Computed values

When aqueous-phase scission of the silicon–oxygen bond in Si(OH)₂F-OSi(OH)₃ (a molecular model for SiO₂) by the OH⁻ ion (3 further explicit waters, etchant at 1 mol/L, associative path) is calculated with ωB97M-V/SMD//B3LYP-D4 (remark: this method missed its lab check), the Gibbs energy barrier at 25 °C (largest rise from the reactants or any minimum reached first) is 41.1 kJ/mol and the log10 of the Eyring rate per bond in s⁻¹ (25 °C, 1 mol/L of etchant) is 5.6.

When the breaking of the Si-O bond in a cluster model of SiO₂, Si(OH)₂F-OSi(OH)₃, on reaction with H₂SO₄ in the aqueous phase (3 further explicit waters, etchant at 1 mol/L, its parts already together, associative path) is calculated with PBE0-D3(BJ)/SMD//B3LYP-D4 (remark: this method missed its lab check), the Gibbs energy barrier at 25 °C (largest rise from the reactants or any minimum reached first) is 71.5 kJ/mol and the log10 of the Eyring rate per bond in s⁻¹ (25 °C, 1 mol/L of preassociated etchant) is 0.3.

When the aqueous cleavage of the Si-N bond of Si(NHSiH3)F2-NHSiH3 (a cluster model of silicon nitride) by H3PO4 (3 further explicit waters, etchant at 1 mol/L, an alternative to the lowest path found, associative path) is calculated with ωB97M-V/SMD//B3LYP-D4 (remark: this method missed its lab check; ωB97M-V's Si-N barriers are far below those from measured etch rates), the Gibbs energy barrier at 25 °C (largest rise from the reactants or any minimum reached first) is 39.5 kJ/mol.

We ran LC-ωPBE-D3(BJ)/SMD//B3LYP-D4 on the aqueous cleavage of the Si-N bond of Si(OH)2-NH in the ring Si(OH)2NH(SiH2NH)3 (a cluster model of silicon nitride) by F⁻ (3 further explicit waters, etchant at 1 mol/L, an alternative to the lowest path found, associative path) (remark: this method missed its lab check; ωB97M-V's Si-N barriers are far below those from measured etch rates) and found that its Gibbs energy barrier at 25 °C (largest rise from the reactants or any minimum reached first) is 83.8 kJ/mol.

When acid hydrolysis of the Hf–O bond in the HfO₂ cluster model Hf(OH)₃-OHf(OH)₃ by aqueous H₃O⁺ (3 further explicit waters, etchant at 1 mol/L, hydrolysis) is calculated with ωB97M-V/SMD//B3LYP-D4 (remark: this method missed its lab check; the metal has fewer neighbors than in many solids, so may react far more easily than its film; the metal may hold too few waters; ωB97M-V's barriers on metals are below measured ones; forms with a further bridge, which can be much lower, were left out), the Gibbs energy barrier at 25 °C (largest rise from the reactants or any minimum reached first) is 69.6 kJ/mol and the log10 of the Eyring rate per bond in s⁻¹ (25 °C, 1 mol/L of etchant) is 0.6.

When the Ge(OH)₂F-OSiH₃ + HF₂⁻ reaction (aqueous, Ge-O cleavage, SiGe oxide cluster model) (3 further explicit waters, etchant at 1 mol/L, an alternative to the lowest path found, associative path) is calculated with r²SCAN-D4/SMD//B3LYP-D4 (remark: this method missed its lab check), the Gibbs energy barrier at 25 °C (largest rise from the reactants or any minimum reached first) is 31.3 kJ/mol.

When the breaking of the Ga-O bond in a cluster model of Ga₂O₃, Ga(OH)F(H₂O)-OGa(OH)₂(H₂O), on reaction with H₃PO₄ in the aqueous phase (3 further explicit waters, etchant at 1 mol/L, an alternative to the lowest path found, a path on which the metal first binds the new group) is calculated with LC-ωPBE-D3(BJ)/SMD//B3LYP-D4 (remark: this method missed its lab check; the metal has fewer neighbors than in many solids, so may react far more easily than its film; the metal may hold too few waters; ωB97M-V's barriers on metals are below measured ones; forms with a further bridge, which can be much lower, were left out), the Gibbs energy barrier at 25 °C (largest rise from the reactants or any minimum reached first) is 46.4 kJ/mol.

When the aqueous cleavage of the Si-O bond of SiF-O at a corner of the cage Si4O6, whose other corners bear H (a cluster model of SiO2) by HF with H3O⁺ (3 further explicit waters, etchant at 1 mol/L, its parts already together, associative path) is calculated with LC-ωPBE-D3(BJ)/SMD//B3LYP-D4 (remark: this method missed its lab check), the Gibbs energy barrier at 25 °C (largest rise from the reactants or any minimum reached first) is 50.0 kJ/mol and the log10 of the Eyring rate per bond in s⁻¹ (25 °C, 1 mol/L of preassociated etchant) is 4.0.